Calculated properties

* H-terminated Si(100)-(2×1) (one H per dimer atom), etch step H(g) → H (on the site's neighbour Si), with the surface's Si-Si parted (the first reaction of H• near the Sn-Si back bond of (*Si)2(*SiH)SnH; Sn in place of the reacting Si atom), 1.18 nm² cell: r2SCAN+rVV10 (remark: its k-points omit Γ, so the gap may be too wide) slab HOMO energy vs. vacuum before the reaction step -5.16 eV, slab LUMO energy vs. vacuum before the reaction step -3.50 eV
* α-cristobalite SiO2(101) surface with 4.9 single silanols/nm², etch step (*CH2)2(*O)SiF + HF(g) + HF(g) → (*CH2)2SiF2 + *OH + HF(g) (HF breaking the Si-O back bond, with a second HF as the proton's relay; CH2 in place of two of the site's O neighbours), 1.63 nm² cell: r2SCAN+rVV10 slab HOMO energy vs. vacuum before the reaction step -7.67 eV, slab LUMO energy vs. vacuum before the reaction step -1.38 eV, highest occupied energy level of the slab relative to vacuum after the reaction step and removal of any gaseous product -8.01 eV, E_LUMO − E_vac of the slab (after the step, any gaseous product desorbed) -1.45 eV